Computed values

With r2SCAN ΔSCF, we obtain for an O atom (neighbours Ga at 1.90 Å (which has 4 O), Ga at 1.93 Å (5 O), In at 2.06 Å (4 O); 2.32 Å from the defect) at an O vacancy (charge +2; the missing O was bonded to 1 In, 1 Ga and 1 Zn; nearest metals Ga at 2.1 Å, In at 2.4 Å, Zn at 2.4 Å, Zn at 2.8 Å and In at 3.2 Å) in underdense amorphous InGaZnO4 of density 5.24 g/cm³ (remark: not checked against measurements; a learned potential made the glass; without the cell's charged background, about 0.2 eV higher per unit of positive charge) a ΔEB(O 1s) with respect to the pristine-film O average of 0.42 eV.